We ran r2SCAN+U on TlPuO(AsO4) (C2/c) and found that its electric field gradient Vzz at Tl is -11.8 ×10²¹ V/m², its electric field gradient asymmetry η at the thallium nucleus is 0.79, its electric field gradient Vzz at As is 1.63 ×10²¹ V/m², its electric field gradient asymmetry η at the arsenic nucleus is 0.21, its absolute value of eQV_zz/h at the arsenic nucleus is 12.3 MHz and its highest ν_NQR(As) is 6.18 MHz. We ran r2SCAN+rVV10 on Sc₃HfBi₄ (Cmmm) and found that its electric field gradient Vzz at Hf is 2.15 ×10²¹ V/m², its electric field gradient asymmetry η at the hafnium nucleus is 0.16, its absolute value of eQV_zz/h at the hafnium nucleus is 176 MHz and its highest ν_NQR(Hf) is 37.5 MHz. When Ca₂Pd₄AuAs₃ (P4̄m2) is calculated with r2SCAN meta-GGA, the electric field gradient Vzz at Ca is 0.65 ×10²¹ V/m², the electric field gradient asymmetry η at the calcium nucleus is 0.72, the absolute value of eQV_zz/h at the calcium nucleus is 0.643 MHz and the highest ν_NQR(Ca) is 0.130 MHz. When C₁₀H₈N₆O₄Tl₂ (P2₁/c) is calculated with r2SCAN+rVV10, the electric field gradient Vzz at Tl is -12.4 ×10²¹ V/m² and the electric field gradient asymmetry η at the thallium nucleus is 0.78. When FrNaHgTe₂ (Cmme) is calculated with r2SCAN+rVV10, the electric field gradient Vzz at Fr is 4.36 ×10²¹ V/m², the electric field gradient asymmetry η at the francium nucleus is 0.99, the electric field gradient Vzz at Na is -0.32 ×10²¹ V/m², the electric field gradient asymmetry η at the sodium nucleus is 0.61, the absolute value of eQV_zz/h at the sodium nucleus is 0.804 MHz and the highest ν_NQR(Na) is 0.427 MHz. When C₁₀H₁₁NO₈Zn (P2₁) is calculated with r2SCAN+rVV10, the electric field gradient Vzz at N is -7.86 ×10²¹ V/m², the electric field gradient asymmetry η at the nitrogen nucleus is 0.36, the absolute value of eQV_zz/h at the nitrogen nucleus is 3.88 MHz, the highest ν_NQR(N) is 3.26 MHz, the electric field gradient Vzz at Zn is 4.17 ×10²¹ V/m² and the electric field gradient asymmetry η at the zinc nucleus is 0.57. We ran r2SCAN meta-GGA on La₄Cu₃O₄Se₄ (I4̄2m) and found that its electric field gradient Vzz at La is 8.12 ×10²¹ V/m², its electric field gradient asymmetry η at the lanthanum nucleus is 0.18, its absolute value of eQV_zz/h at the lanthanum nucleus is 40.5 MHz, its highest ν_NQR(La) is 8.64 MHz, its electric field gradient Vzz at Se is -11.4 ×10²¹ V/m² and its electric field gradient asymmetry η at the selenium nucleus is 0.48. When Pb3GaCl7 (C2/m) is calculated with r2SCAN+rVV10, the electric field gradient Vzz at Ga is -3.90 ×10²¹ V/m², the electric field gradient asymmetry η at the gallium nucleus is 0.05, the absolute value of eQV_zz/h at the gallium nucleus is 16.1 MHz and the highest ν_NQR(Ga) is 8.06 MHz. We ran r2SCAN meta-GGA on Mn₄Pd₅Pt₄ (I4/m) and found that its electric field gradient Vzz at Mn is -1.77 ×10²¹ V/m², its electric field gradient asymmetry η at the manganese nucleus is 0.14, its absolute value of eQV_zz/h at the manganese nucleus is 14.1 MHz and its highest ν_NQR(Mn) is 4.21 MHz. We ran r2SCAN meta-GGA on RbPtO₂ (Cmcm) and found that its electric field gradient Vzz at Rb is -2.53 ×10²¹ V/m², its electric field gradient asymmetry η at the rubidium nucleus is 0.66, its absolute value of eQV_zz/h at the rubidium nucleus is 8.18 MHz, its highest ν_NQR(Rb) is 4.38 MHz, its electric field gradient Vzz at O is 4.57 ×10²¹ V/m² and its electric field gradient asymmetry η at the oxygen nucleus is 0.26. We ran r2SCAN meta-GGA on ErPt₂Sn (P6₃/mmc) and found that its electric field gradient Vzz at Sn is 19.4 ×10²¹ V/m² and its electric field gradient asymmetry η at the tin nucleus is 0.00. When Sr₃Ga₁₀TiO₂₀ (C2/m) is calculated with r2SCAN meta-GGA, the electric field gradient Vzz at Ti is -5.15 ×10²¹ V/m², the electric field gradient asymmetry η at the titanium nucleus is 0.10, the absolute value of eQV_zz/h at the titanium nucleus is 30.7 MHz and the highest ν_NQR(Ti) is 6.58 MHz.